With PW91, we obtain for Mn2CoNiSb2 (R3m, No. 160) (at 3 GPa) a calculated band-gap energy of 0.00 eV.
With MACE-MPA-0 (machine-learned potential), we obtain for copper indium oxide (P-6m2, No. 187) an enthalpy of formation of -0.98 eV/atom.
With PBEsol, we obtain for CdHg5Te6 (C2, No. 5) (+3% biaxial strain in the (001) plane) a calculated band-gap energy of 0.65 eV.
With PET-OMat-S (machine-learned potential), we obtain for TaVC2 (R-3m, No. 166) a volume of 10.2 Å³ per atom.
Calculations on ordered Ba0.5Ca0.5TiO3 (P4/mmm, No. 123) (+1.5% biaxial strain in the (001) plane) with PBEsol yield a conduction-band effective mass of 0.57 m₀.
With PBE, we obtain for rock-salt AlP (Fm-3m) a mean density of states in a window of roughly ±0.2 eV centred on EF of 0.337 states/eV per atom, an average vF of 6.491 10⁵ m/s and a ΔE relative to the WZ phase of 283.0 meV/atom.
Calculations on a 2D sheet of ordered W0.75Mo0.25S2 (+1% uniaxial strain in its plane, at right angles to a shortest lattice vector) with GFN1-xTB (tight binding) yield a calculated minimum vertical band gap of 1.885 eV.
Calculations on MnP-type platinum monogermanide (Pnma, No. 62) (+2.25% shear strain between [001] and [010]) with LDA yield a mean nearest-neighbour (NN) spacing of 2.475 Å, a shortest Ge nearest-neighbour distance of 2.475 Å and a longest Ge–neighbour distance in the first coordination sphere of 2.651 Å.